Calculated properties

[PBEsol] Ba4BiAsO8 in Cmmm: lowest q = 0 optical phonon frequency ν_opt (minus sign if imaginary) = -56.38 1/cm
[r²SCAN] ordered Sc0.5Al0.5N in P-4m2, (001) biaxial strain, ε = +1%: lowest q = 0 optical phonon frequency ν_opt (minus sign if imaginary) = 286.9 1/cm, average κ_L at 300 K = 88.30 W/(m·K), κ_L (⊥ c, 300 K) = 100.5 W/(m·K), c-axis lattice thermal conductivity at 300 K = 63.93 W/(m·K), κ_l,avg (300 K, no isotope scattering) = 88.36 W/(m·K)
[HSE06] MnAlGe in I4mm, cell parameters taken from MnAlSi: lowest q = 0 optical phonon frequency ν_opt (minus sign if imaginary) = 259.1 1/cm
[PBEsol] LiLa2AuO2Se2 in P-4m2, biaxially strained by +2.4% in the (001) plane, cell otherwise fixed: lowest q = 0 optical phonon frequency ν_opt (minus sign if imaginary) = 26.95 1/cm